DFT results

Crystal; Space group; Case; Method; Computed E_gap [eV]; observed
Ge₃CO₈; C2; in the unit cell of Si₃CO₈; HSE06@PBE; 5.40; -
Ti₄SSe₅Te₂; Pm; -; GGA-PBE; 0.00; -
VTi3Si2Ge2; Pm; -1.2% biaxial strain in the (010) plane; vdW-DF-cx; 0.00; -
ordered Cd₀.₅Zn₀.₅O; Cm; in the unit cell of MgZnO₂; BLYP; 0.45; -
ordered Sn₀.₁Si₀.₄Ge₀.₅; R3m; -1% (112̄0) biaxial strain; GFN1-xTB (tight binding); 0.00; -
ordered Ge₁.₅Si₁.₅N₄; Cc; +2% (010) biaxial strain; GGA-PBE; 2.91; -
tetragonal TiPbO₃; P4mm; under uniaxial strain of +3% in the [001] direction, other dimensions fixed; GGA-PBEsol; 1.75; -
WS₂; -; two-dimensional crystal, +1.5% equibiaxial in-plane strain; HSE; 2.21; -
YNaF₄; R3̄m; -; PBE0@PBE; 10.05; -
ordered Rb₀.₆Na₀.₄Br; I4/mmm; under an applied pressure of 8 GPa; r2SCAN0; 6.79; -
Zr5SnN6; C2/m; on the lattice of Ti5SnN6; r²SCAN; 0.00; -
HgZn3S2Te2; P3m1; -1.5% biaxial strain in the (0001) plane; PBEsol+D3(BJ); 0.00; -
NaSbO3; Pm-3m; -; r²SCAN; 0.33; NaSbO3 (ilmenite, R-3): band gap 3.6 eV
CuCl₂; -; two-dimensional crystal, +3% in-plane uniaxial strain perpendicular to the shortest lattice vector; r²SCAN; 0.79; -
Al₂TaTi; Pmmm; in the unit cell of TiTaSi₂; GGA-PBE; 0.00; -
NbW₂HfC₄; Pmm2; -; WC; 0.00; -